DFT results

Ca2ZrTiGe2O10 (P-1) by r2SCAN → net spin moment 0.00 μB/atom
Mg3CdTe4 (P-43m) by HSEsol → net spin moment 0.00 μB/atom
HfTa3C4 (Pm-3m) by LDA → bulk modulus B 336 GPa
SnBi (I-4m2), face: (1 0 0) by r2SCAN (remark: on (100)) → PZC (r2SCAN) -0.56 V, Cdl (r2SCAN) 14.2 μF/cm²
Hf4GaN2 (20-23) surface (P63/mmc) by r2SCAN → surface energy per unit area 2.09 J m⁻²
PdSe (palladium(II) selenide) (P42/mbc), interstitial C by the study of a defect in DD-RSH-CAM (with r2SCAN's lattice and size correction) → donor ionisation energy EC − ED calculated with DD-RSH-CAM 0.32 eV, DD-RSH-CAM depth of the defect's deepest level from the nearer band edge 0.32 eV
Ca2Sb2O7 (Fd-3m) by r2SCAN → calculated minimum direct band gap 0.56 eV
NbW7 (110) surface (Im-3m) by the study of adsorption in HSE06 (starting from r2SCAN's structures) → adsorption energy E_ads of CO calculated with the HSE06 hybrid functional -2.338 eV